Computed values

## LaCoGeN (space group P4/nmm)
HISS results
computed band gap: 0.00 eV

## Pb2CdSnSe4 (space group R3m), (11-20) surface, 6.3 Å film
HSE12 results
computed band gap: 0.82 eV

## lanthanum niobium oxide (La$_6$NbO$_{12}$) (space group R$\bar{3}$), calcium substitutional on lanthanum (Ca$_{\mathrm{La}}$), 1 of 12 replaced
r2SCAN results
remark: doubtful: the average over energy may be far from the value at the Fermi level itself, and can even change the other way
density of states within about 0.4 eV of the Fermi level: 0.869 states/eV per atom

## lanthanum tantalum oxide (LaTaO$_4$) (space group Cmc2$_1$), indium substitutional on tantalum (In$_{\mathrm{Ta}}$), 1 of 4 replaced
PBEsol results
substitution energy: 9.23 eV

## CoNiAs (space group F-43m), (110) surface, 5.7 Å film
HSE03 results
remark: doubtful
work function: 4.62 eV

## Zr-Ta-Ru compound ZrTa$_5$Ru$_6$ (space group P2/m)
PET-MAD-S 1.6 (machine-learned potential) results
energy of formation: -0.42 eV/atom

## SrHOBr (space group P6$_3$mc), (11$\bar{2}$0)-oriented surface, film 8.3 angstroms in thickness
WC results
ionization energy: 5.78 eV

## potassium iridium oxide (K$_3$Ir$_2$O$_6$) (space group R$\bar{3}$), sodium substitutional on potassium (Na$_{\mathrm{K}}$), 1 of 12 replaced
r2SCAN50+SOC results
remark: doubtful: the cells may be in different spin or electronic states, so their differences needn't come from the stated change
computed widest gap near the Fermi level: 2.688 eV
computed gap between filled and empty levels: 2.688 eV